DFT results

r2SCAN gives V3PN in Cmcm (r2SCAN structure, axes a < c < b) an areal ballistic conductance for transport normal to the (111) plane of 0.706 ×10¹⁵ S/m².
DD-PBE0 on HSE06 geometries gives Ga on Zn's site next to a vacancy of Zn in wurtzite ZnO in P63mc (charge 0, spin 1/2, about C1 symmetry, nucleus: Zn with 4 O at 1.94 to 2.00 Å, 2.0 Å from the atom with the most spin) an eQV_zz/h (⁶⁷Zn) of 16.3 MHz and a spin-up minus spin-down electron count in the atom's Voronoi cell of 0.006 electrons.
LDA gives polar Pca2₁ HfO₂ with cation-site fractions of 3.12% Y and 3.12% Ta (fully relaxed, one Hf₃₀YTaO₆₄ SQS, uniform shift-across (SA) switching path through Pbcm, O passing through the cation planes) (remark: not checked against measurements) a polarisation switching barrier of 160.1 meV per formula unit, an energy difference between the reversed and initial states at fixed dopant positions of 0.1 meV per formula unit and a spontaneous polarization Ps (half the switched charge along c) of 67.4 μC/cm².
harmonic transition-state theory on optB88-vdW//rev-vdW-DF2 predicts that the reaction Rh(acac)* + H* → Rh* + Hacac* on Rh(111) (Hacac: acetylacetone (enol), acac: acetylacetonate) (remark: the same calculation in rev-vdW-DF2 missed its lab check on barriers; the saddle is only one stage's, and another may be higher; DFT didn't follow the whole path) has a lg(kf/s⁻¹) at 200 °C, site-normalised, unit coverages of 1.1, a lg(kf/s⁻¹) at 300 °C, site-normalised, unit coverages of 3.1, a lg(kf/s⁻¹) at 400 °C, site-normalised, unit coverages of 4.6 and a log10 of the site-normalized backward rate constant in s⁻¹ at unit coverages, 300 °C of 8.5.
ωB97M-V//PBE0-D3(BJ) predicts that the gas-phase reaction MgCpF → MgCp + F (remark: not checked against measurements) has a bond dissociation enthalpy, ΔH_298 of 594.7 kJ/mol, a Gibbs free energy change of the reaction at 298 K and 1 bar of 556 kJ/mol, a Gibbs free energy change of the reaction at 500 K and 1 bar of 529 kJ/mol and a Gibbs free energy change of the reaction at 700 K and 1 bar of 502 kJ/mol.
rev-vdW-DF2 predicts that *SiH₃Cl → *SiH₃ + *Cl on TaSi₂(10-12) (Si-terminated) (remark: it probably has a faster way to split) has a Si-Cl bond length in the transition state (breaking bond) of 2.57 Å, a magnitude of the imaginary vibrational wavenumber at the saddle point, slab kept rigid of 124 cm-1, a net Bader charge of the adsorbate at the transition state of -0.92 e and a change in forward activation energy on including zero-point energy of -0.02 eV.
r2SCAN on r2SCAN+rVV10 geometries gives the reaction B-O + H2 → B-H + H-O of one molecule with one B-O bond in borophosphosilicate glass with a 3:2:14 molar ratio of boron to phosphorus to silicon (model composition Si₂₈B₆P₄O₇₅) (site-averaged over 3 representative bonds) (remark: the same calculation in r2SCAN+rVV10 missed its lab check on reaction energies; the glass is a bond-switching model; at some sites the attacked bond doesn't fully break) a net reaction energy E_rxn (reference: molecule in vacuum and empty glass matrix, negative values favorable) of 0.95 eV.
r2SCAN+rVV10//rev-vdW-DF2 predicts that Al/Ni-terminated NiAl(110) with adsorbed AlFI (remark: the same calculation in rev-vdW-DF2 missed its lab check) has an E_f (vs. Al(s), HF(g), HI(g), H₂(g)) of -3.94 eV.
vdW-DF2 gives bis(1-dimethylamino-2-methyl-2-propoxo)germanium adsorbed on bare Cu(111) (molecularly adsorbed at 0.67 per nm²) a shortest interfacial Ge-Cu bond, adsorbate Ge to substrate Cu of 2.62 Å.
r2SCAN gives 3C-SiC (F-43m) with N on 0.926% of the Si sites (4.5×10²⁰ cm⁻³) (periodic array of neutral dopants, at the undoped r2SCAN lattice, site symmetry 3m, no spin-orbit coupling) (remark: not checked against measurements; other states lie between the host-like edges) a calculated change in the gap between the host-like VBM and CBM on doping of 0.037 eV.
ωB97M-V/SMD//B3LYP-D4 with no outer waters gives the aqueous conversion of [Sb(OH)(H2O)4]²⁺ (distorted square pyramidal, singlet) to [Sb(OH)(H2O)3]²⁺ (seesaw, singlet) (balanced with H2O(l)) (remark: not checked against measurements) a standard Gibbs energy change at 25 °C of 6.7 kJ/mol.
one-shot HSE06 on r2SCAN+rVV10 orbitals and geometries predicts that a slab model of the monoclinic HfO₂ (110) surface (P21/c, free-standing, 8 cation layers) (under +1.5% biaxial strain, clean surfaces) (remark: not checked against measurements) has a surface energy (mean of both faces, relative to the equally strained crystal) of 1.47 J/m², an energy difference ΔE relative to the undeformed monoclinic (P21/c) bulk crystal of 459.3 meV per cation and a ΔE_bulk of the parent crystal at the same strain vs. the strain-free m-phase (P21/c) of 11.6 meV per cation.
r2SCAN+rVV10 predicts that the band of the antisymmetric deformation of SiH3 bonded to Ge (4 modes per cell) at the reacting site after the step Si2H6(g) → SiH3* + SiH3* (at the two atoms of one dimer (bare Ge and bare Ge)) on (001) face of silicon (2×1 structure, rest of the surface covered with H) (cell area 2.4 nm²) (remark: the product may have lower forms) has a minimum harmonic wavenumber among the band's modes of 936 cm-1 and a highest harmonic frequency in the band of 942 cm-1.
r2SCAN with half a core hole gives an O atom (of a hydroxyl; neighbours Zn at 2.08 Å (which has 4 O), In at 2.18 Å (5 O), In at 2.35 Å (6 O); H at 0.985 Å; 0.99 Å from the defect) at interstitial H (charge +1; as a hydroxyl; nearest metals In at 2.5 Å, In at 2.7 Å, Zn at 2.7 Å, In at 2.9 Å and In at 3.1 Å) in In-Ga-Zn oxide (amorphous, 10:1:1 metal atomic ratio) (1 eV smearing, energy calibration from the experimental ZnO peak position) (remark: such values missed their lab check; a learned potential made the glass) an O K-edge absorption threshold (taken at a cross-section of 0.25 Mb) of 533.75 eV, an intensity-weighted mean energy of the O K-edge absorption (528–548 eV) of 539.80 eV, a photon energy of the 1st of 2 absorption maxima at the oxygen K edge of 538.3 eV and an energy of the 2nd of 2 peaks in the O K-edge XANES of 541.2 eV.
optB88-vdW//rev-vdW-DF2 predicts that the reaction SiBr2N(CH3)2* → SiBrN(CH3)2* + Br* on Si-terminated hexagonal MoSi2(10-11) (remark: the same calculation in rev-vdW-DF2 missed its lab check) has an activation energy (Ea) relative to the adsorbed reactant state of 0.16 eV.
r2SCAN ΔSCF gives an In atom (neighbours O at 2.07, 2.08, 2.12, 2.18 and 2.30 Å; nearest metal Zn at 3.04 Å) in amorphous indium-zinc oxide (1:1 In:Zn) (quenched sample no. 4, free of defects) (remark: not checked against measurements; a learned potential made the glass) an EB(In 3d) − ⟨EB(In 3d, defect-free film)⟩ of 0.04 eV.
r2SCAN gives an In atom (bonded to 6 O; 3.57 Å from the defect) at interstitial H (charge -1; as H on metal; nearest metals Zn at 1.6 Å, In at 2.0 Å, In at 3.3 Å, Ga at 3.4 Å and In at 3.6 Å) in amorphous In-Ga-Zn oxide (In:Ga:Zn = 2:2:1) (remark: not checked against measurements; a learned potential made the glass; usually not the lowest form at this charge; includes a lasting rearrangement of the glass; without the cell's charged background, about 0.2 eV higher per unit of positive charge; with the core hole its sign may differ) an initial-state In 1s core-level shift (CLS) from the mean In binding energy in the defect-free film of 0.04 eV and a defect-induced initial-state shift in the In 1s binding energy of the same atom of -0.09 eV.
ωB97X-V predicts that the addition channel of the gas-phase RuOF₄ + BH₃ reaction leading to RuH(BH₂O)F₄ (remark: spin-contaminated; a species has a lower, rearranged form) has a boron–hydrogen distance across the broken bond in the product of 5.19 Å, a MBO(B···H) for the cleaved bond in the product of 0.00, a Ru–H internuclear separation for the product's new bond of 1.55 Å, a product Mayer bond order for the newly created Ru–H bond of 0.93, a B–O internuclear separation for the product's new bond of 1.28 Å and a product Mayer bond order for the newly created B–O bond of 1.63.
PBE0-D3(BJ)//ωB97X-D3(BJ) gives the gas-phase dissociative ionization e⁻ + MoCl2(NCMe)2 → MoCl(NCMe)2⁺ + Cl + 2 e⁻ (NCMe: acetonitrile) (remark: not checked against measurements) a thermochemical onset at 0 K of 9.60 eV.
r2SCAN predicts that an In atom (bonded to 6 O; 2.57 Å from the defect) at interstitial H (charge +1; as a hydroxyl; nearest metals Ga at 2.4 Å, In at 2.6 Å, In at 2.6 Å, In at 2.9 Å and Ga at 3.2 Å) in In-Ga-Zn oxide (amorphous, 4:1:1 metal atomic ratio) (remark: such values missed their lab check, which had only other elements; a learned potential made the glass) has a ¹¹⁵In quadrupole coupling C_Q (eQV_zz/h) of 216 MHz and an EFG tensor asymmetry of 0.18.
r2SCAN predicts that cleavage fracture on a (111) plane decorated with Sc_Al substitutional defects in Al in Fm-3m (1 Sc per 4 primitive in-plane unit cells (planar density 3.63 × 10¹⁴ cm⁻²), electrically neutral cell, fracture plane between layers initially 2.30 Å apart) has a decohesion energy without relaxation at a separation of 0.25 Å beyond the equilibrium interplanar spacing of 0.148 J/m², a decohesion energy without relaxation at a separation of 0.45 Å beyond the equilibrium interplanar spacing of 0.394 J/m², a decohesion energy without relaxation at a separation of 0.51 Å beyond the equilibrium interplanar spacing of 0.475 J/m², a decohesion energy without relaxation at a separation of 0.65 Å beyond the equilibrium interplanar spacing of 0.660 J/m², a decohesion energy without relaxation at a separation of 0.9 Å beyond the equilibrium interplanar spacing of 0.957 J/m² and a decohesion energy without relaxation at a separation of 1.4 Å beyond the equilibrium interplanar spacing of 1.389 J/m².
r2SCAN on r2SCAN+rVV10 geometries gives a surface Mg atom (bonded to 6 O; 1.1 Å below the surface's top heavy atom; one of 12 alike) of hydroxylated (111) surface of MgO with a bridging OH coverage of 13.1 nm⁻² a Q_Bader of Mg (ground state) of 1.67 e and a Bader charge of Mg with the core hole (hole charge included) of 2.32 e.
PBEsol ΔSCF on r2SCAN+rVV10 geometries predicts that an N atom (in C6H18HfN3; bonded to 2 C and Hf; one of 3 alike) of the adsorbed product of the step N-H* + Hf(NMe2)4 → N-Hf(NMe2)3* + HNMe2 on AlN(10-10) with coadsorbed NH₂ and H, one on each first-layer Al and N atom, respectively (surface coverage 1.08 nm⁻²) (remark: its lab check passed, but had no case like this; the product may have lower forms) has a N 1s core ionization energy (relative to the vacuum level of the surface with no adsorbate, calibrated using one experimental peak) of 401.52 eV and a N 1s core-level shift with respect to the substrate line of 0.57 eV.
RPBE//rev-vdW-DF2 gives Mo(cyclo[CCHCHCHCHCH])(C₆H₆)* → Mo(C₆H₆)* + cyclo[CCHCHCHCHCH]* on Si-terminated Mo₃Si(110) an activation energy (Ea) relative to the adsorbed reactant state of 0.30 eV.